## the gas-phase reaction CH3CH(CH3)NCH2 → CH3CHCH2 + CH2NH
CCSD(T)//PBE0-D3(BJ) results
remark: not checked against measurements
reaction enthalpy at 298 K: 90.2 kJ/mol

## the gas-phase reaction Hf(NMe2)3(OiPr) → HfH(NMe2)3 + Me2CO
ωB97M(2)//PBE0-D3(BJ) results
remark: not checked against measurements
reaction enthalpy at 298 K: 218.0 kJ/mol

## gas-phase reaction between WCl5 and SiCl2 yielding the insertion product W(SiCl3)Cl4
r2SCAN-D4//ωB97X-D3(BJ) results
remark: the same calculation in ωB97M-V missed its lab check on transition metals' reaction enthalpies; strong spin-orbit coupling is left out
enthalpy of reaction at 298 K: -159.3 kJ/mol

## the gas-phase oxidative addition Rh(C2H4)(acac) + SiH2Cl2 → Rh(SiH2Cl)(C2H4)(acac)Cl, acac: acetylacetonate
ωB97M-V//ωB97X-D3(BJ) results
remark: this method missed its lab check on transition metals' reaction enthalpies; the bond is only partly broken in the product
enthalpy of reaction at 298 K: -117.5 kJ/mol
molar Gibbs energy change on reaction at 100 °C and a pressure of 1 bar: -48.4 kJ/mol
molar Gibbs energy change on reaction at 200 °C and a pressure of 1 bar: -29.4 kJ/mol
molar Gibbs energy change on reaction at 300 °C and a pressure of 1 bar: -10.6 kJ/mol
molar Gibbs energy change on reaction at 400 °C and a pressure of 1 bar: 8.1 kJ/mol

## gas-phase reaction WOF2 → WF2 + O
CCSD(T)//PBE0-D3(BJ) results
remark: not checked against measurements; spin-orbit coupling is treated only roughly; a ground state's spin is unsure
reaction enthalpy at 298 K: 738.1 kJ/mol

## SiH2I2 + CH3 → SiH2I + CH3I (abstraction, gas phase)
PBE0-D3(BJ)//ωB97X-D3(BJ) results
enthalpy of reaction at 298 K: 62.8 kJ/mol

## gas-phase reaction MoF6 + SiH(NH2)3 → MoHF5 + SiF(NH2)3, second reactant: a molecular model of a hydride on nitride; surface modeled: silicon nitride
ωB97M-V//ωB97X-D3(BJ) results
remark: not checked against measurements
enthalpy of reaction at 298 K: -56.7 kJ/mol
molar Gibbs energy change on reaction at 100 °C and a pressure of 1 bar: -64.9 kJ/mol
molar Gibbs energy change on reaction at 200 °C and a pressure of 1 bar: -67.0 kJ/mol
molar Gibbs energy change on reaction at 300 °C and a pressure of 1 bar: -69.1 kJ/mol
molar Gibbs energy change on reaction at 400 °C and a pressure of 1 bar: -71.2 kJ/mol

## gas-phase reaction ZnH(SiMe3) → Zn + SiHMe3
CCSD(T)//PBE0-D3(BJ) results
remark: not checked against measurements
reaction enthalpy at 298 K: -14.8 kJ/mol

## gas-phase reaction SiF2(CH3)2 → SiF2CH2 + CH4
PBE0-D3(BJ) results
remark: not checked against measurements
reaction enthalpy at 298 K: 289.3 kJ/mol
ΔS_reaction (T = 298 K, P = 1 bar): 139 J/(mol K)

## homogeneous gas reaction in which RhCl(CO) oxidatively adds SiH2Cl2 to afford Rh(SiH2Cl)Cl2(CO)
PW6B95-D3(BJ)//ωB97X-D3(BJ) results
remark: the same calculation in ωB97M-V missed its lab check on transition metals' reaction enthalpies
enthalpy of reaction at 298 K: -78.2 kJ/mol

## gas-phase reaction Si(CH3)3(OH) → Si(CH2)(CH3)2(OH) + H
CCSD(T)//PBE0-D3(BJ) results
remark: not checked against measurements
reaction enthalpy at 298 K: 421.8 kJ/mol

## gas-phase reaction AsH2(tBu) + NH3 → AsH2(NH2) + isobutane
ωB97M-V//PBE0-D3(BJ) results
remark: not checked against measurements
reaction enthalpy at 298 K: 14.3 kJ/mol
Gibbs free energy of reaction at 298 K and 1 bar: 9 kJ/mol
Gibbs free energy of reaction at 500 K and 1 bar: 5 kJ/mol
Gibbs free energy of reaction at 700 K and 1 bar: 3 kJ/mol

## oxidative addition reaction [Ir(acac)] + H2O → [IrH(acac)(OH)] in the gas phase, acac: acetylacetonate
PBE0-D3(BJ)//ωB97X-D3(BJ) results
remark: the same calculation in ωB97M-V missed its lab check on transition metals' reaction enthalpies
enthalpy of reaction at 298 K: -174.0 kJ/mol

## the gas-phase reaction SiH3OCH(CH2N(CH3)2)(CH3) → SiH3OCH(CH2NCH3)(CH3) + CH3
optB88-vdW//PBE0-D3(BJ) results
remark: not checked against measurements
reaction enthalpy at 298 K: 314.1 kJ/mol

## the gas-phase reaction SeH(vinyl) → SeH2 + C2H2
CCSD(T)//PBE0-D3(BJ) results
remark: not checked against measurements
reaction enthalpy at 298 K: 128.5 kJ/mol

## gas-phase reaction CH3CH(OH)CH2NCH2 → CH3CH(CH2)OH + CH2N
ωB97M(2)//PBE0-D3(BJ) results
remark: not checked against measurements
reaction enthalpy at 298 K: 323.7 kJ/mol

## gas-phase reaction Nb(OEt)5 → Nb(OH)(OEt)4 + C2H4
CCSD(T)//PBE0-D3(BJ) results
remark: not checked against measurements
reaction enthalpy at 298 K: 59.5 kJ/mol

## gas-phase reaction BiH2Cl → BiH + HCl
ωB97M(2)//PBE0-D3(BJ) results
remark: not checked against measurements; spin-orbit coupling is treated only roughly
reaction enthalpy at 298 K: 69.7 kJ/mol

## reaction of AlH(CH3)2 with Si2H6 to form Al(SiH3)(CH3)2 and SiH4 in the gas phase
ωB97M-V//ωB97X-D3(BJ) results
remark: not checked against measurements
enthalpy of reaction at 298 K: -1.2 kJ/mol
molar Gibbs energy change on reaction at 100 °C and a pressure of 1 bar: -0.5 kJ/mol
molar Gibbs energy change on reaction at 200 °C and a pressure of 1 bar: 0.3 kJ/mol
molar Gibbs energy change on reaction at 300 °C and a pressure of 1 bar: 1.2 kJ/mol
molar Gibbs energy change on reaction at 400 °C and a pressure of 1 bar: 2.2 kJ/mol

## gas-phase reaction SiCl3OCH(CH2N(CH3)2)(CH3) → SiCl3OC(CH2)(CH3) + HN(CH3)2
r2SCAN-D4//PBE0-D3(BJ) results
remark: not checked against measurements
reaction enthalpy at 298 K: 77.7 kJ/mol

## gas-phase reaction CH3NH2 → CH2NH + H2
r2SCAN-D4//PBE0-D3(BJ) results
remark: not checked against measurements
reaction enthalpy at 298 K: 117.8 kJ/mol

## gas-phase reaction BHI2 → BI + HI
ωB97M(2)//PBE0-D3(BJ) results
remark: not checked against measurements
reaction enthalpy at 298 K: 344.0 kJ/mol

## the gas-phase reaction Al(Me-amd)(CH3)2 → AlH(CH3)2 + CH3NC(CH3)NCH2, Me-amd: N,N'-dimethylacetamidinate
rev-vdW-DF2//PBE0-D3(BJ) results
remark: the same calculation in ωB97M-V missed its lab check
reaction enthalpy at 298 K: 301.7 kJ/mol

## MoCl5 + N2H4 → Mo(NH2NH)Cl4 + HCl (gas-phase protonolysis)
ωB97M-V//ωB97X-D3(BJ) results
remark: this method missed its lab check on transition metals' reaction enthalpies
enthalpy of reaction at 298 K: -64.7 kJ/mol
molar Gibbs energy change on reaction at 100 °C and a pressure of 1 bar: -55.7 kJ/mol
molar Gibbs energy change on reaction at 200 °C and a pressure of 1 bar: -53.7 kJ/mol
molar Gibbs energy change on reaction at 300 °C and a pressure of 1 bar: -51.8 kJ/mol
molar Gibbs energy change on reaction at 400 °C and a pressure of 1 bar: -50.1 kJ/mol